Computed values

formula	symmetry	case	functional	remark	result
orthorhombic TiV<sub>2</sub>C<sub>2</sub>	#71	element: C	r2SCAN, harmonic	-	RMS displacement of C along one axis at 298 K (r2SCAN) 0.058 angstrom
double perovskite Sr<sub>2</sub>CuWO<sub>6</sub>	-	-	Boltzmann equation in r2SCAN+U	without scattering by spins	κ<sub>L</sub>,max/κ<sub>L</sub>,min at room temperature from the r²SCAN+U phonon BTE 1.10; smallest principal value of the lattice thermal conductivity tensor at room temperature from the Boltzmann transport equation with r²SCAN+U 2.39 W m-1 K-1; isotropically averaged lattice contribution to the thermal conductivity at room temperature (DFT+U, r2SCAN functional) 2.55 W m-1 K-1
tetragonal Mg<sub>3</sub>Nb<sub>2</sub>O<sub>8</sub>	#88	-	DFT (r2SCAN)	-	net spin moment 0.00 Bohr magnetons per atom
KZnP	P63/mmc	-	DFT (r2SCAN)	-	ε<sub>elec</sub> from r2SCAN 6.87